First-principles data

amorphous In-Ga-Zn oxide (In:Ga:Zn = 1:1:2), Zn atom (bonded to 4 O; 2.82 Å from the defect) at interstitial H (charge -1; as a hydroxyl; nearest metals In at 2.5 Å, In at 2.6 Å, In at 2.8 Å, Zn at 2.8 Å and Ga at 3.0 Å)
functional: LAK on r2SCAN geometries
remark: such values missed their lab check; a learned potential made the glass; metals trap two of the electrons, and in HSE06 such forms are almost never as stable as charge +1; includes a lasting rearrangement of the glass; the sign means little, as η is near 1
⁶⁷Zn quadrupolar coupling constant C_Q: 15.0 MHz

amorphous InGaZnO4 quenched at 3 K/ps, In atom (bonded to 6 O; 3.85 Å from the defect) at an O vacancy holding one H (charge -1; as H on metal; the missing O was bonded to 2 In and 1 Ga; nearest metals Ga at 1.5 Å, In at 1.8 Å, In at 2.3 Å, Zn at 3.1 Å and Zn at 3.2 Å)
functional: r2SCAN
remark: not checked against measurements; a learned potential made the glass; it may ionize in a larger cell; metals trap two of the electrons, and in HSE06 such forms are almost never as stable as charge +1; without the cell's charged background, about 0.2 eV higher per unit of positive charge; with the core hole its sign may differ
In 1s binding energy shift without final-state effects, relative to the In average in the defect-free film: -0.05 eV
defect-induced initial-state shift in the In 1s binding energy of the same atom: 0.02 eV

CBr2I⁺ formation from gas-phase CFBr2I (e⁻ + CFBr2I → CBr2I⁺ + F + 2e⁻)
functional: r2SCAN-D4//ωB97X-D3(BJ)
thermodynamic threshold energy at 0 K: 11.91 eV

amorphous Ga2O3, Ga atom (bonded to 5 O; to 4 O without the defect; 3.41 Å from the defect) at an O vacancy holding two H (charge 0; as two H on metals; the missing O was bonded to 3 Ga; nearest metals Ga at 1.6 Å, Ga at 1.8 Å, Ga at 2.7 Å, Ga at 2.8 Å and Ga at 3.4 Å)
functional: r2SCAN
remark: not checked against measurements; a learned potential made the glass; with the core hole its sign may differ
Ga 1s binding energy shift without final-state effects, relative to the Ga average in the defect-free film: -0.30 eV
defect-induced initial-state shift in the Ga 1s binding energy of the same atom: -0.14 eV

W/TiN/W via interface, bcc W(110) on both sides, with 7 atomic planes of Ti-terminated rock-salt TiN(111), listed from the bottom up, matched at 10:9:10 surface cells, strained by up to 1.3%, close-packed rows parallel
functional: r2SCAN
remark: this method missed its lab check; an idealized interface
Wad between the TiN and the upper W: 5.47 J/m^2

atomic F adsorbed on bare TiN(100), coverage 0.86 per nm²
functional: vdW-DF2
remark: the same calculation in r2SCAN+rVV10 missed its lab check
ΔE_ads (negative means binding): -5.49 eV
adsorption energy per half F2 molecule consumed, free F2 as reference: -4.57 eV

an isolated pair of neutral Mo and Bi atoms, lowest electronic state found, the interaction energy over the bare nuclei's repulsion
functional: scalar-relativistic r2SCAN
remark: not checked against measurements; lacks spin-orbit coupling, which matters here
ratio of the interatomic potential to the unscreened nuclear Coulomb repulsion at 1.2 Å: 0.00321
ratio of the interatomic potential to the unscreened nuclear Coulomb repulsion at 1.3 Å: 0.00236
ratio of the interatomic potential to the unscreened nuclear Coulomb repulsion at 1.4 Å: 0.00173
ratio of the interatomic potential to the unscreened nuclear Coulomb repulsion at 1.5 Å: 0.00126
ratio of the interatomic potential to the unscreened nuclear Coulomb repulsion at 1.6 Å: 0.000896
ratio of the interatomic potential to the unscreened nuclear Coulomb repulsion at 1.8 Å: 0.000402

the gas-phase dissociation W(CO)3(PH3) → W(CO)2(PH3) + CO
functional: r2SCAN-D4//ωB97X-D3(BJ)
remark: not checked against measurements
ΔE_diss(0 K): 2.62 eV

transition state of the gas-phase oxidative addition Ir(acac)(CO)2 + CH3OH → IrH(CH3O)(acac)(CO)2, singlet path; acac: acetylacetonate
functional: ωB97X-D3(BJ)
breaking O–H bond length: 1.37 Å
Mayer bond order of the breaking O–H bond: 0.35
length of the developing iridium–oxygen bond: 2.10 Å
Mayer bond order (MBO) of the Ir–O bond being formed: 0.48
length of the developing iridium–hydrogen bond: 1.65 Å
Mayer bond order (MBO) of the Ir–H bond being formed: 0.60

5-layer MoS2 slab with the stacking sequence AbA BcB AbA BcB AbA, sites lettered from the bottom, anions in capitals
functional: HSE06 on r2SCAN+rVV10 geometries
remark: not checked against measurements
CB edge position (K point) vs. top vacuum level: -4.219 eV
projected weight of the lowest-energy conduction band state on layer 1 from the bottom: 0.00 %
projected weight of the lowest-energy conduction band state on layer 2 from the bottom: 0.00 %
projected weight of the lowest-energy conduction band state on layer 3 from the bottom: 100 %
projected weight of the lowest-energy conduction band state on layer 4 from the bottom: 0.00 %
projected weight of the lowest-energy conduction band state on layer 5 from the bottom: 0.00 %

bare Ru(0001) surface, surface Ru atom (bonded to H and 9 Ru; level with the adsorbate-free surface's top heavy atom; one of 2 alike) beside reacted SiH2(NHtBu)2 (split into C8H21N2Si (on Ru) and H (on Ru)), coverage 0.63 per nm²
functional: r2SCAN on r2SCAN+rVV10 geometries
remark: other products may be lower
Ru Bader charge (ground state): 0.01 e
Bader charge of Ru with the core hole (hole charge included): -0.27 e

bond-breaking step MoO2Br2* → MoOBr2* + O* on oxygen-precovered molybdenum (110), 10.7 O nm⁻², 1.12 nm² cell
functional: harmonic transition-state theory on r2SCAN+rVV10//rev-vdW-DF2
remark: the same calculation in rev-vdW-DF2 missed its lab check on clean surfaces' barriers; the layer rearranges into a higher form than its reference, and a lower one may exist; it may split as it lands; the layer has a lower arrangement that the search missed; the saddle has no imaginary mode on a rigid slab; an earlier saddle may be higher; may be too fast, as any rise to the separated fragments isn't counted
log10 of the forward rate constant in s⁻¹ at 200 °C: 4.9
log10 of the forward rate constant in s⁻¹ at 300 °C: 6.2
log10 of the forward rate constant in s⁻¹ at 400 °C: 7.1

quartz-type germanium dioxide, fluorine diffusing interstitially, path: the lowest for long-range travel along one line, charge -1
functional: r2SCAN
remark: not checked against measurements
migration energy: 0.25 eV

rhodium (Rh) in Fm-3m, under a constant hydrostatic pressure of 4 GPa, in shear on (111) along [11-2], other stresses relaxed, stress and strain counted from the hydrostatic state
functional: PBEsol
τ_true(γ = 1.4%): 2.19 GPa
τ_true(γ = 3.5%): 5.29 GPa
τ_true(γ = 7%): 9.73 GPa
τ_true(γ = 10.5%): 12.9 GPa
τ_true(γ = 12.2%): 13.8 GPa
τ_true(γ = 14%): 14.3 GPa

wurtzite AlN with Ca on 4.17% of the cation sites and V on 2.08% of the cation sites, stress-free, one quasi-random Al45Ca2VN48 cell
functional: r2SCAN+rVV10
remark: this method missed its lab check
thickness-mode electromechanical coupling coefficient kt²: 7.2 %

Bi_2/H:Si(100)-(2×1), each dimer atom singly H-capped, unreacted with the surface
functional: PBEsol
remark: the same calculation in r2SCAN+rVV10 missed its lab check
energy of the heaped or upright form less the flat-lying form: -0.05 eV

pseudomorphic Co on Fe(110), 2 monolayers
functional: r2SCAN+rVV10
work function (WF): 4.92 eV
minimum first-layer–substrate Fe distance: 2.43 Å
average Bader charge of the first-layer atoms: -0.05 e
absolute Hirshfeld spin moment per atom of the top layer: 1.95 μB
surface-layer d-band centre with respect to the Fermi level: -1.96 eV

Ta(110) with 3.3 Cl per nm² on its terrace, etch step *TaCl + *Cl → TaCl2(g) (the Ta is an adatom, and takes Cl from the terrace), 1.23 nm² cell
functional: r2SCAN+rVV10
qTS(Cl) of the reacting atom (Bader): -0.73 e

t-phase Hf0.5Zr0.5O2 (P42/nmc) with 3.12% Be (cation-site basis) and 1.56% compensating O vacancies (O-site basis), clamped to the polar phase's (001) plane at -2% biaxial strain, in its own lowest orientation, one quasi-random Zr16Hf15BeO63 cell
functional: LDA
remark: the same calculation in r2SCAN+rVV10 missed its lab check
average clamped static dielectric constant: 36.7
clamped out-of-plane static dielectric constant with the c axis lying in the film plane: 48.7
minimum principal value of the static relative permittivity tensor at fixed strain: 20.5
intermediate principal clamped static permittivity ε^S: 40.6
highest principal static k value at fixed strain: 48.9

isolated neutral As–Ba atom pair, lowest electronic state found, relative to the separate atoms
functional: scalar-relativistic PBE0
remark: not checked against measurements
pair potential V(r) at r = 0.3 Å: 10703.5 eV
pair potential V(r) at r = 0.35 Å: 7274.4 eV
pair potential V(r) at r = 0.4 Å: 5031.3 eV
pair potential V(r) at r = 0.45 Å: 3543.2 eV
pair potential V(r) at r = 0.5 Å: 2583.7 eV
pair potential V(r) at r = 0.6 Å: 1473.7 eV

α-PbO2-type TiO2 with 2 Y and 1 W both substituting for Ti per 8 formula units, lowest arrangement found, stress-free
functional: HSE06 on r2SCAN+rVV10 geometries
remark: the same calculation in r2SCAN+rVV10 missed its lab check; the α-PbO2-type cell is partly reconstructed; these methods wrongly put other TiO2 phases below rutile; the α-PbO2-type cell's phonons weren't tested
ΔE_tot w.r.t. the rutile-type phase: -173.1 meV per formula unit

(11-20)-cut slab of B4 (wurtzite, P63mc) ZnO with 10 cationic layers and vacuum on both sides, with 2 H2O taken up on each face per 29 Å² cell
functional: r2SCAN+rVV10
remark: not checked against measurements; sensitive to the arrangement of H
mean d(cation–H2O) for H2O bonded to 1 cation on the face with higher E_vac: 2.02 Å
avg. Bader charge of 1-fold cation-coordinated H2O on the slab face with higher E_vac: 0.01 e

amorphous InZnO_x (In/Zn = 1/1), In atom (bonded to 5 O; 2.51 Å from the defect) at interstitial H (charge +1; as a hydroxyl; nearest metals In at 2.5 Å, In at 2.6 Å, In at 2.9 Å, In at 3.2 Å and Zn at 3.2 Å)
functional: r2SCAN
remark: such values missed their lab check, which had only other elements; a learned potential made the glass; includes a lasting rearrangement of the glass
¹¹⁵In quadrupolar coupling constant C_Q: 234 MHz
EFG asymmetry parameter η: 0.48

alpha-quartz SiO2 in P3221, P on Si's site next to Zr on Si's site, charge +1, C1 symmetry, atom: the defect's P, with 4 O as neighbours
functional: PBEsol at r2SCAN's lattice
ωE (stiffest axis, all other atoms clamped): 773 cm-1